Simulation summary

InGaZnO4 in the amorphous state, O atom (bonded to 2 In, 1 Ga and 1 Zn; 3.81 Å from the defect) at an O vacancy holding two H (charge +2; as one H on metal and a hydroxyl; the missing O was bonded to 1 In and 2 Ga; nearest metals Ga at 1.9 Å, Ga at 2.1 Å, In at 2.3 Å, Zn at 2.9 Å and Zn at 3.1 Å); r²SCAN (remark: such values missed their lab check; a learned potential made the glass; includes a lasting rearrangement of the glass); quadrupole coupling C_Q of ¹⁷O: 4.94 MHz; field-gradient asymmetry η: 0.42